| Formula | System | Method | Remark | Result |
|---|---|---|---|---|
| gas-phase reaction Ir(MeCp)(chd) → Ir(chd) + MeCp | chd: 1,3-cyclohexadiene | r2SCAN+rVV10//PBE0-D3(BJ) | not checked against measurements | reaction enthalpy at 298 K 492.0 kJ/mol |
| α-quartz silicon dioxide | O vacancy defect adjacent to substitutional C on the Si site (Vac_{O}–C_{Si}), ground-state structure at each charge state q | DD-r2SCAN | depends on the cell's size; not checked against measurements | relaxation volume (charge -2, Fermi level at the valence band top) -9.3 Å³; relaxation volume (charge -2, Fermi level at the conduction band bottom) -50.7 Å³; slope of the formation energy with tensile biaxial strain in the (001) plane (charge -2, Fermi level at the valence band top) 8 meV/%; slope of the formation energy with tensile strain under uniaxial stress along [100] (charge -2, Fermi level at the valence band top, minimum over orientations) -50 meV/%; slope of the formation energy with tensile strain under uniaxial stress along [100] (charge -2, Fermi level at the valence band top, maximum over orientations) 55 meV/% |
| wurtzite-type Al0.75Sc0.25N with lanthanum substituted on 2.08% of the cation sites | fully relaxed, one Al35Sc12LaN48 SQS, uniform switching through the layered hexagonal (P6_3/mmc) structure | r²SCAN | the same calculation in r2SCAN+rVV10 missed its lab check; real films switch at far lower fields | intrinsic coercive field from the path's steepest slope (forward) 20.2 MV/cm; intrinsic coercive field from the path's steepest slope (backward) 19.0 MV/cm |
| gaseous Hf(OMe)4(NCMe) | name: (acetonitrile)tetramethoxohafnium | ωB97M-V//ωB97X-D3(BJ) | - | change in the cation's energy on relaxing from the neutral's geometry -1.11 eV |